Computed values

We ran B2GP-PLYP-D3(BJ)//ωB97X-D3(BJ) on the gas-phase dissociative electron attachment e⁻ + Al(SiMe3)Cl2 → Al(SiMe3)Cl + Cl⁻ (remark: not checked against measurements) and found that its thermochemical threshold energy at 0 K is 1.45 eV.

We ran r2SCAN-D4//ωB97X-D3(BJ) on the gas-phase dissociative electron attachment e⁻ + BMe2(NCO) → BMe2 + NCO⁻ (remark: not checked against measurements) and found that its thermochemical threshold energy at 0 K is 2.28 eV.

When the gas-phase ion-pair formation e⁻ + Htfac → CH3C(O)CHC(CF2)OH⁺ + F⁻ + e⁻ (parent molecule: trifluoroacetylacetone (enol)) is calculated with r2SCAN-D4//ωB97X-D3(BJ) (remark: not checked against measurements), the thermochemical threshold energy at 0 K is 9.47 eV.

When the gas-phase ion-pair formation e⁻ + SiF3(NH3) → SiF2(NH3)⁺ + F⁻ + e⁻ is calculated with PBE0-D3(BJ)//ωB97X-D3(BJ) (remark: not checked against measurements), the thermochemical threshold energy at 0 K is 8.93 eV.

When the gas-phase dissociative ionization e⁻ + SnClBr3 → SnClBr2 + Br⁺ + 2 e⁻ is calculated with r2SCAN-D4//ωB97X-D3(BJ) (remark: not checked against measurements), the thermochemical threshold energy at 0 K is 14.73 eV.

When dissociative electron attachment to gas-phase SiF2ClBr yielding Br⁻ and SiF2Cl is calculated with r2SCAN-D4//ωB97X-D3(BJ) (remark: not checked against measurements), the thermochemical threshold energy at 0 K is 0.74 eV.

We ran PBE0-D3(BJ)//ωB97X-D3(BJ) on the gas-phase dissociative ionization e⁻ + BMe2I → BMe2 + I⁺ + 2 e⁻ (remark: not checked against measurements) and found that its thermochemical threshold energy at 0 K is 14.05 eV.

We ran r2SCAN-D4//ωB97X-D3(BJ) on dissociative electron attachment to gas-phase RuCl2 yielding Cl⁻ and RuCl (remark: not checked against measurements) and found that its thermochemical threshold energy at 0 K is 0.65 eV.

When the fragmentation of gaseous IrCl(NH2) into IrCl and NH2⁻ upon electron capture is calculated with B2GP-PLYP-D3(BJ)//ωB97X-D3(BJ) (remark: not checked against measurements; a ground state's spin is unsure; spin-contaminated), the thermochemical threshold energy at 0 K is 2.77 eV.

When the O-loss channel forming IrCl3⁻ in DEA to gaseous IrOCl3 is calculated with r2SCAN-D4//ωB97X-D3(BJ) (remark: not checked against measurements; a ground state's spin is unsure), the thermochemical threshold energy at 0 K is 1.07 eV.

We ran B2GP-PLYP-D3(BJ)//ωB97X-D3(BJ) on the electron-induced dipolar dissociation of gaseous AcOH into H⁻ and rearranged OAc⁺ (parent molecule: acetic acid) (remark: not checked against measurements) and found that its thermochemical threshold energy at 0 K is 11.63 eV.

We ran B2GP-PLYP-D3(BJ)//ωB97X-D3(BJ) on the gas-phase dissociative ionization e⁻ + SeHEt → SeEt + H⁺ + 2 e⁻ (remark: not checked against measurements) and found that its thermochemical threshold energy at 0 K is 16.68 eV.

We ran ωB97M-V//ωB97X-D3(BJ) on the gas-phase dissociative ionization e⁻ + BMe(NMe3) → BMe⁺ + NMe3 + 2 e⁻ (remark: not checked against measurements) and found that its thermochemical threshold energy at 0 K is 9.29 eV.

When the gas-phase dissociative ionization e⁻ + Hf(NH2)4 → Hf(NH2)3 + NH2⁺ + 2 e⁻ is calculated with PBE0-D3(BJ)//ωB97X-D3(BJ) (remark: not checked against measurements), the thermochemical threshold energy at 0 K is 15.51 eV.

When dissociative electron attachment to gas-phase SnHI yielding H⁻ and SnI is calculated with PBE0-D3(BJ)//ωB97X-D3(BJ) (remark: not checked against measurements), the thermochemical threshold energy at 0 K is 1.79 eV.

When the gas-phase dissociative electron attachment e⁻ + GaH2(OiPr) → GaH2⁻ + OiPr is calculated with CCSD(T)//ωB97X-D3(BJ) (remark: not checked against measurements), the thermochemical threshold energy at 0 K is 3.04 eV.

We ran r2SCAN-D4//ωB97X-D3(BJ) on the F-loss channel forming WF2(NH2)⁻ in DEA to gaseous WF3(NH2) (remark: not checked against measurements) and found that its thermochemical threshold energy at 0 K is 4.63 eV.

When the gas-phase dissociative ionization e⁻ + GeCl3(Me-amd) → GeCl3⁺ + Me-amd + 2 e⁻ (Me-amd: N,N'-dimethylacetamidinato) is calculated with ωB97M-V//ωB97X-D3(BJ) (remark: not checked against measurements), the thermochemical threshold energy at 0 K is 11.79 eV.

We ran ωB97M-V//ωB97X-D3(BJ) on the Cl-loss channel forming C2F5⁻ in DEA to gaseous C2F5Cl (parent molecule: chloropentafluoroethane) (remark: not checked against measurements) and found that its thermochemical threshold energy at 0 K is 1.72 eV.

We ran CCSD(T)//ωB97X-D3(BJ) on the gas-phase electron-impact dissociative ionization e + AlHI → AlI⁺ + H + 2e (remark: not checked against measurements) and found that its thermochemical threshold energy at 0 K is 10.28 eV.

We ran r2SCAN-D4//ωB97X-D3(BJ) on the gas-phase dissociative ionization e⁻ + ScH(vinyl)2 → Sc(vinyl)2 + H⁺ + 2 e⁻ (remark: not checked against measurements) and found that its thermochemical threshold energy at 0 K is 16.69 eV.

We ran ωB97M-V//ωB97X-D3(BJ) on the gas-phase dissociative electron attachment e⁻ + SiMeF → SiF⁻ + CH3 (remark: not checked against measurements) and found that its thermochemical threshold energy at 0 K is 2.54 eV.

When the gas-phase dissociative ionization e⁻ + Hnacnac → CH3NHC(CH2)CHC(CH3)NCH3⁺ (rearranged) + H + 2 e⁻ (parent molecule: N,N'-dimethyl-2,4-pentanediimine (enamine)) is calculated with ωB97M-V//ωB97X-D3(BJ), the thermochemical threshold energy at 0 K is 10.29 eV.

When the gas-phase dissociative electron attachment e⁻ + InH2Me → InH2 + CH3⁻ is calculated with r2SCAN-D4//ωB97X-D3(BJ) (remark: not checked against measurements), the thermochemical threshold energy at 0 K is 2.59 eV.

We ran PBE0-D3(BJ)//ωB97X-D3(BJ) on TiF(OH)⁻ formation through loss of neutral OH in DEA to gaseous TiF(OH)2 (remark: not checked against measurements) and found that its thermochemical threshold energy at 0 K is 4.46 eV.

When electron-impact ion-pair formation from gas-phase HOCH2CH2OH yielding rearranged CH2CH2OH⁺ and the OH⁻ anion (parent molecule: ethylene glycol) is calculated with r2SCAN-D4//ωB97X-D3(BJ) (remark: not checked against measurements), the thermochemical threshold energy at 0 K is 8.62 eV.

We ran CCSD(T)//ωB97X-D3(BJ) on the gas-phase dissociative electron attachment e⁻ + CH2C≡CH → CHCCH⁻ + H (parent molecule: propargyl radical) (remark: not checked against measurements) and found that its thermochemical threshold energy at 0 K is 3.03 eV.

When the gas-phase dissociative ionization e⁻ + Te(NH2) → Te + NH2⁺ + 2 e⁻ is calculated with r2SCAN-D4//ωB97X-D3(BJ) (remark: not checked against measurements), the thermochemical threshold energy at 0 K is 13.26 eV.

We ran ωB97M-V//ωB97X-D3(BJ) on the gas-phase dissociative ionization e⁻ + Me2NNH2 → NMe2 + NH2⁺ + 2 e⁻ (parent molecule: 1,1-dimethylhydrazine) and found that its thermochemical threshold energy at 0 K is 13.70 eV.

We ran B2GP-PLYP-D3(BJ)//ωB97X-D3(BJ) on loss of a neutral Cu atom on electron ionization of gaseous Cu(OH) to leave OH⁺ and 2 free electrons (remark: not checked against measurements) and found that its thermochemical threshold energy at 0 K is 16.05 eV.

We ran CCSD(T)//ωB97X-D3(BJ) on the O-loss channel forming RuOCl2⁻ in DEA to gaseous RuO2Cl2 (remark: not checked against measurements; a large triples correction) and found that its thermochemical threshold energy at 0 K is 0.94 eV.

We ran PBE0-D3(BJ)//ωB97X-D3(BJ) on the gas-phase dissociative ionization e⁻ + SiCl3(NEt2) → SiCl2(NEt2)⁺ + Cl + 2 e⁻ (remark: not checked against measurements) and found that its thermochemical threshold energy at 0 K is 11.21 eV.